Simulation summary

crystal & system & functional & remark & maximum energy along the proposed reaction path, relative to the separately adsorbed reactants [eV] \\
\hline
the reaction RhCl3* + Al* → RhCl2* + AlCl* on Rh(111) & - & rev-vdW-DF2 & this method missed its lab check; no saddle, as the path falls straight to the products; the top lies below the separated reactants or products & -0.06 \\
elementary step HCl(ads) + O(ads) → OH(ads) + Cl(ads) on W(110) & - & optB88-vdW//rev-vdW-DF2 & the same calculation in rev-vdW-DF2 missed its lab check; no saddle, as the path falls straight to the products; the top lies below the separated reactants or products & -0.16 \\
reaction CuI* + H* → Cu* + HI* on Cu(111) & - & optB88-vdW//rev-vdW-DF2 & the same calculation in rev-vdW-DF2 missed its lab check; probably too high; no saddle, and the path may rise further; the top lies below the separated reactants or products & 1.57 \\
hfac* + CH$_{3}$CH$_{2}$OH* → Hhfac* + CH$_{3}$CH$_{2}$O* on Ru(0001) & Hhfac: hexafluoroacetylacetone (enol), hfac: hexafluoroacetylacetonate & rev-vdW-DF2 & this method missed its lab check; a lower minimum lies just before the saddle; no saddle was found on the path & 0.09 \\
reaction Co(EtCp)2* + O* → Co(cyclo[C(CHCH3)CHCHCHCH])(EtCp)* + OH* on Co(0001) & - & rev-vdW-DF2 & this method missed its lab check; no saddle, and the path may rise further & 0.99 \\
reaction of adsorbed MoO$_{2}$Br$_{2}$ with adsorbed H to give adsorbed MoO$_{2}$Br and adsorbed HBr on Mo(110) pre-covered with 5.3 H atoms per nm² & slab area 1.12 × 10⁻¹⁴ cm² per cell & RPBE//rev-vdW-DF2 & it may split as it lands; no saddle, and the path may rise further & 2.40 \\
the reaction Al(CH3)2* + RuCl2(CO)3* → Al(CH3)2Cl* + RuCl(CO)3* on Al-terminated RuAl(100) & - & optB88-vdW//rev-vdW-DF2 & the same calculation in rev-vdW-DF2 missed its lab check; close to its periodic image, so may depend on the cell's size; no saddle, as the path falls straight to the products; the top lies below the separated reactants or products & -0.11 \\
conversion of ZnCl* + H* to Zn* + HCl* over the nickel (111) surface & - & r2SCAN+rVV10//rev-vdW-DF2 & the same calculation in rev-vdW-DF2 missed its lab check; no saddle was found on the path & 1.86 \\
the reaction Mo(NH2)I* + H* → Mo(NH2)* + HI* on Mo/N-terminated β-Mo2N(001) & - & RPBE//rev-vdW-DF2 & the program warned about an electronic state; a much lower path may exist; no saddle, and the path may rise further & 3.21 \\
the reaction PtF6* + SiI3* → PtF5* + SiFI3* on Si-terminated PtSi(011) (axes b < a < c) & - & RPBE//rev-vdW-DF2 & a pose with a barely broken bond is lower; no saddle, as the path falls straight to the products; further bonds break past the saddle & 0.03 \\
*NH$_{2}$ + *O → *NH + *OH on the mixed Ni/Si-terminated NiSi(111) surface & - & RPBE//rev-vdW-DF2 & no saddle was found on the path & 0.66 \\
surface step AlH(CH$_{3}$)$_{2}$* + CuCl* → AlH(CH$_{3}$)$_{2}$Cl* + Cu* on the aluminum-terminated (001) face of θ-CuAl$_{2}$ & - & optB88-vdW//rev-vdW-DF2 & the same calculation in rev-vdW-DF2 missed its lab check; no saddle, as the path falls straight to the products & 0.33 \\
the reaction Ta(NH2)Br2* + H* → Ta(NH2)Br* + HBr* on N-terminated ε-TaN(10-11) & - & optB88-vdW//rev-vdW-DF2 & the same calculation in rev-vdW-DF2 missed its lab check; no saddle, and the path may rise further & 3.24 \\
reaction TiBr4* + SiI3* → TiBr3* + SiBrI3* on Si-terminated TiSi(210) (axes b < c < a) & - & optB88-vdW//rev-vdW-DF2 & the same calculation in rev-vdW-DF2 missed its lab check; an adsorbate has partly split; close to its periodic image, so may depend on the cell's size; a lower path, on which other bonds change too, may exist; a much lower path may exist; no saddle was found on the path & 1.67 \\
the reaction AlCl* + H* → Al* + HCl* on Ir(111) & - & r2SCAN+rVV10//rev-vdW-DF2 & the same calculation in rev-vdW-DF2 missed its lab check; no saddle was found on the path & 2.44 \\
the reaction ScCp2Cl* + H* → ScCp2* + HCl* on Al/Sc-terminated Al3Sc(111) & - & RPBE//rev-vdW-DF2 & probably too high; no saddle, and the path may rise further & 2.15 \\
H$_{2}$_ads + I_ads -> HI_ads + H_ads on TiN(100) (mixed N/Ti-terminated) & - & r2SCAN+rVV10//rev-vdW-DF2 & the same calculation in rev-vdW-DF2 missed its lab check; no saddle, and the path may rise further; the top lies below the separated reactants or products & 1.93 \\
the reaction Al(CH3)2* + RhCl3* → Al(CH3)2Cl* + RhCl2* on Al/Rh-terminated RhAl(110) & - & rev-vdW-DF2 & this method missed its lab check; close to its periodic image, so may depend on the cell's size; no saddle, as the path falls straight to the products; the top lies below the separated reactants or products & -0.27 \\